Calculated properties

Q: What does r2SCAN+rVV10 give for the band of the antisymmetric C-H stretch of CH3 bonded to C (2 modes per cell) at the reacting site after the step N-H* + Si(nPr)(OMe)3 → N-Si(nPr)(OMe)2* + MeOH on β-Si$_3$N$_4$(0001) covered with NH$_2$ (6.0 nm⁻²) and NH (6.0 nm⁻²) (1.5 nm² supercell) (remark: not checked against measurements; the product may have lower forms)?
A: The infrared intensity per cell for polarization perpendicular to the surface is 34 km/mol.

Q: What does HSE06 ΔSCF on r2SCAN+rVV10 geometries give for a C atom (bonded to H and 2 C; one of 5 alike) of intact adsorbed aniline on clean α-Al$_2$O$_3$(0001) surface (areal coverage of 0.73 per square nanometer) (remark: not checked against measurements)?
A: The C 1s core-level shift (CLS) vs. C bonded to H and 2 C in gas-phase aniline, averaged over 5 such atoms is 0.82 eV.

Task: estimate the DD-PBE0 on HSE06 geometries result for the Be$_\text{Ga}$–Ca$_\text{Ga}$ center in β-Ga$_2$O$_3$ (charge -1, spin 1/2, on the Ga site with 4 O at a mean 1.84 Å and the Ga site with 6 O at a mean 2.00 Å, about C1 symmetry, nucleus: O with 3 Ga at 1.84 to 1.95 Å, 2.76 Å from the atom with the most spin).
Answer: isotropic ¹⁷O hyperfine constant A$_{iso}$ -3.29 MHz, uniaxial hyperfine constant b of the oxygen-17 nucleus (A∥ = a + 2b) -3.51 MHz, electric quadrupole interaction constant eQV_zz/h of O-17 6.86 MHz and spin density integrated over the atom's Voronoi cell 0.017 electrons

Q: What does PBEsol on r2SCAN+rVV10 geometries give for a freestanding (001)-oriented tetragonal Hf$_{0.5}$Zr$_{0.5}$O$_2$ (P42/nmc) thin film with a thickness of 6 cation layers ((hkl) in the 3.6 × 3.6 × 5.2 Å cell setting, Hf/Zr ordered in alternate planes, in-plane ε$_{xx}$ = ε$_{yy}$ = +1.5%, no adsorbates) (remark: not checked against measurements)?
A: The energy of the equally strained parent crystal relative to the unstrained bulk monoclinic (P21/c) phase is 138.0 meV per cation.

Task: estimate the RPBE//rev-vdW-DF2 result for the reaction NiCp2* → Ni(Cp)* + (Cp)* on Ni/Si-terminated NiSi(111) precovered with 3.9 I per nm² (1.54 nm² cell) (remark: the layer rearranges into a higher form than its reference, and a lower one may exist; DFT didn't follow the whole path; the reactant is unbound in this method, so this means little).
Answer: forward barrier E$_a$,fwd, referenced to the adsorbed reactant 1.82 eV

Q: What does r2SCAN with HSE06 band edges give for the Pd$_\text{i}$ defect in zinc-blende BAs (dopant-favourable growth limit, μ_Pd − μ_Pd(elemental) = -1.03 eV) (remark: a lower state may be missing; the defect may not keep this charge in a larger cell; not checked against measurements)?
A: The defect formation energy of the +1 charge state for E$_F$ at the valence band edge is 5.65 eV.

Q: What does HSE06 give for F on O's site next to a vacancy of Zn in wurtzite ZnO in P63mc (net spin 2 μB at charge +1 and 1 μB at charge 0) (remark: such values missed their lab check)?
A: The lattice relaxation energy in charge state +1, starting from the relaxed structure of charge state 0 is 0.55 eV, the Huang–Rhys factor in charge state +1, starting from the geometry of charge state 0 is 17, the effective phonon frequency ħΩ for charge state +1 in the +1/0 configuration coordinate diagram is 24 meV, the lattice relaxation energy in charge state 0, starting from the relaxed structure of charge state +1 is 0.74 eV, the Huang–Rhys factor in charge state 0, starting from the geometry of charge state +1 is 21 and the effective phonon frequency ħΩ for charge state 0 in the +1/0 configuration coordinate diagram is 30 meV.

Task: estimate the PBEsol result for the band of the C-H stretch of CH bonded to two C and Ru (10 modes per cell) at the reacting site after the step RuCp2 → Ru(C5H5)* + C5H5* on O/Ru(0001) at θ = 1/4 ML, hcp hollow sites, (2×2) (1.0 nm² supercell) (remark: the product may have lower forms).
Answer: mean length of the bonds involved in the stretch 1.093 angstrom

Q: What does PBEsol on HSE06 geometries give for the Mg$_\text{B}$–O$_\text{N}$ center in h-BN in P6$_3$/mmc (at the measured lattice, charge -1, spin 1/2, about Cs symmetry, nucleus: O with 2 B at 1.40 to 1.41 Å and 1 Mg at 2.01 Å, part of the defect, 3.48 Å from the atom with the most spin)?
A: The isotropic ¹⁷O hyperfine constant A$_{iso}$ is -29.5 MHz, the uniaxial hyperfine constant b of the oxygen-17 nucleus (A∥ = a + 2b) is -3.95 MHz, the electric quadrupole interaction constant eQV_zz/h of O-17 is -5.56 MHz and the spin density integrated over the atom's Voronoi cell is 0.035 electrons.

Q: What does r2SCAN give for an O atom (bonded to 2 Ga and 2 Zn at 1.89 to 2.22 Å) in a-GaZnO (Ga:Zn = 1:1) (quenched, defect-free, sample ID 8) (remark: such values missed their lab check; a learned potential made the glass)?
A: The ¹⁷O quadrupole coupling constant (C_Q) is 2.90 MHz and the electric-field-gradient (EFG) asymmetry η is 0.84.

Q: What does r2SCAN ΔSCF on r2SCAN+rVV10 geometries give for an F atom (bonded to 3 La of the surface) of reacted F2 (split into 2 × F (on La)) on clean hexagonal La$_2$O$_3$(0001) (areal coverage of 0.83 per square nanometer) (remark: its lab check passed, but had no case like this; other products may be lower; a little less sure, as it converged slowly)?
A: The F 1s binding energy (referenced to the vacuum level of the adsorbate-free surface, calibrated to one measured line) is 688.12 eV.

Q: What does HISS give for Ba on Hf's site next to F on O's site in monoclinic HfO2 in P21/c (on the O site with 3 Hf neighbours at a mean 2.08 Å, net spin 1 μB at charge +2 and 0 μB at charge +1) (remark: the host itself traps this carrier about as well; this method missed its lab check)?
A: The (+2/+1) thermodynamic transition level above the valence band edge is 1.01 eV and the (+2/+1) thermodynamic transition level below the conduction band edge is 5.57 eV.

Q: What does RPBE on r2SCAN geometries give for the Si$_\text{P}$ defect in MoP in P$\bar{6}$m2 (remark: not checked against measurements)?
A: The dissolution energy of Si with elemental bulk Si and P as reference states is 0.63 eV.

Q: What does PBEsol on r2SCAN+rVV10 geometries give for a freestanding (101)-oriented tetragonal Hf$_{0.5}$Zr$_{0.5}$O$_2$ (P42/nmc) thin film with a thickness of 6 cation layers (indexed on a 3.6 × 3.6 × 5.2 Å cell, Hf and Zr in alternate planes, with 2 H2O taken up on each face, doped with 2 La for Hf and 1 O vacancy per 45 Å² cell, dopants in the second cation layer at the face with the higher vacuum level before doping) (remark: the same calculation in r2SCAN+rVV10 missed its lab check; the doped film is only metastable with the dopants in the middle)?
A: The La segregation energy with respect to the middle of the slab (negative values favour segregation) is -0.164 eV per La.

Task: estimate the r2SCAN result for an O atom (bonded to 1 In and 2 Ga; to 2 In and 2 Ga without the defect; 2.50 Å from the defect) at an O vacancy holding one H (charge -1; as H on metal; the missing O was bonded to 2 In and 1 Ga; nearest metals Ga at 1.5 Å, In at 2.0 Å, In at 2.6 Å, In at 3.2 Å and Ga at 3.2 Å) in a-InGaO (In:Ga = 2:1) (remark: not checked against measurements; a learned potential made the glass; it may ionize in a larger cell; metals trap two of the electrons, and in HSE06 such forms are almost never as stable as charge +1; without the cell's charged background, about 0.2 eV higher per unit of positive charge; with the core hole its sign may differ).
Answer: O 1s binding energy shift without final-state effects, relative to the O average in the defect-free film -0.32 eV and O 1s binding energy shift without final-state effects, relative to the same atom in the absence of the defect -0.30 eV

Q: What does ωB97M-V/SMD//B3LYP-D4 give for the reaction of Si(OH)$_3$-OH with water, assisted by HF, that cleaves its Si-O bond in aqueous solution (3 additional explicit water molecules, 1 M etchant, associative mechanism) (remark: this method missed its lab check)?
A: The reactant-complex free energy at 25 °C, referenced to the free reactants is 19.8 kJ mol⁻¹, the G(TS1) − G(separated reactants) for Si–O formation at 25 °C is 63.5 kJ mol⁻¹, the ΔG(INT1, adduct) at 25 °C relative to separated reactants is 62.6 kJ mol⁻¹, the Gibbs free energy change from the separated reactants to the second intermediate, an adduct, at 25 °C is 83.1 kJ mol⁻¹, the relative Gibbs energy of intermediate 3 (adduct, 25 °C, separated reactants = 0) is 62.3 kJ mol⁻¹ and the free energy of the product complex with respect to the isolated reactants at 25 °C is 18.9 kJ mol⁻¹.

Task: estimate the rev-vdW-DF2 result for the band of the rock of BH2 bonded to Ge (mixed with the bend of SiH bonded to Ge and two Si; one mode per cell) at the reacting site after the step BH3(g) → BH2* + H* (at two bonded surface atoms (bare Ge and bare Ge)) on otherwise H-covered Si(110) (1.3 nm² cell) (remark: not checked against measurements; the product may have lower forms).
Answer: infrared intensity per cell for polarization perpendicular to the surface 0.0 km/mol

Task: estimate the PBEsol on r2SCAN geometries result for an added Li atom in a-W$_4$N (initially placed in the largest voids and relaxed, averaged over sites) (remark: the same calculation in r2SCAN missed its lab check; a learned potential made the glass; some hops don't start from their lowest state; single hops understate the barrier to diffusion).
Answer: lowest hopping barrier (single jump) 1.46 eV and saddle-point energy of the lowest-barrier hop relative to bulk Li 1.58 eV

Q: What does a mean-field microkinetic model on optB88-vdW//rev-vdW-DF2 (worse than guessing on published processes) give for thermal ALD of NiAl on Al/Ni-terminated NiAl(110) from Ni(iPr-amd)2, then Al(CH3)2Cl, then H2 (doses: 10 Pa for 2 s then 100 Pa for 10 s then 100 Pa for 10 s, with 5 s purges, iPr-amd: N,N'-diisopropylacetamidinate) (remark: this model missed its lab check; the precursor already loosens a ligand as it lands; the model has no sink for the precursor's carbon, so any that stays limits growth; self-limited growth, off the film's composition, with solid C favoured)?
A: The net Al GPC at 400 °C is 12 atoms/nm² and the net Ni GPC at 400 °C is 7.8 atoms/nm².

Task: estimate the rev-vdW-DF2 result for the reaction CF2O* → CFO* + F* on Ir(100) (remark: not checked against measurements).
Answer: reaction energy for separately adsorbed reactants and products -0.86 eV

Task: estimate the PBEsol on r2SCAN geometries result for indium interstitial in hydrogenated SiCN glass, 21 at.% hydrogen (+2 charge state, Fermi level at the middle of the gap, averaged over supercells using the most stable site in each) (remark: not checked against measurements; the glass is a bond-switching model; the guest binds to a flaw of the glass in some cells; the glass settled further in some cells; charge or spin leaves the guest in some cells).
Answer: heat of solution relative to bulk In 3.00 eV and insertion energy relative to an isolated In atom 0.28 eV

Task: estimate the r2SCAN ΔSCF on r2SCAN+rVV10 geometries result for a Cl atom (bonded to Si and Co of the surface) of reacted WOCl4 (split into Cl2OW (on Co and Si), Cl (on Si) and Cl (on Co and Si)) on CoSi$_2$(111) (bare, Si-Co-Si termination) (areal coverage of 0.91 per square nanometer) (remark: not checked against measurements; other products may be lower).
Answer: ΔBE(Cl 2p3/2) vs. Cl bonded to W in WOCl$_4$(g) (adsorbate-free surface work function Φ added) -2.02 eV, Cl 2p3/2 BE shift, initial-state part (adsorbate-free surface WF added, reference: Cl bonded to W in gas-phase WOCl$_4$) 0.48 eV and electronic relaxation part of the work-function-corrected chlorine 2p3/2 XPS shift vs. Cl attached to W in WOCl$_4$ vapour (Φ of the adsorbate-free surface added) -2.50 eV

Task: estimate the PBEsol on HSE06 geometries result for the Fe$_\text{Ga}$–S$_\text{N}$ center in wurtzite GaN (charge 0, spin 2, about Cs symmetry, nucleus: Ga with 4 N at 1.91 to 1.97 Å, 3.15 Å from the atom with the most spin, mean of 2 alike).
Answer: ⁶⁹Ga nuclear quadrupole coupling eQV_zz/h -8.80 MHz and spin density integrated over the atom's Voronoi cell 0.012 electrons

Q: What does HSE06 on r2SCAN geometries give for an O atom (bonded to 1 In and 3 Zn at 1.96 to 2.16 Å) in a-InZnO (In:Zn = 1:2) (quenched, defect-free, sample ID 4) (remark: such values missed their lab check; a learned potential made the glass)?
A: The ¹⁷O quadrupole coupling constant (C_Q) is -1.68 MHz.